First-principles data

Q: What does r²SCAN+rVV10 give for the reaction Ta-O + H2S → Ta-SH + H-O of one molecule with one Ta-O bond in amorphous Ta$_2$O$_5$ network (transition state for one 1.84 Å Ta–O bond chosen for a low TS energy, attacked Ta bonded to 6 O, leaving O bonded to 2 Ta with a bond angle of 141°) (remark: a learned potential made the glass; other bonds change too; the attacked bond doesn't fully break; a higher saddle may lie on the way)?
A: The net charge on the attacked Ta by Bader partitioning is 3.00 e, the partial charge (Bader) on the leaving O is -1.28 e, the Bader charge on the S atom of the molecule is -0.42 e and the AIM charge on the hydrogen atom being transferred is 0.64 e.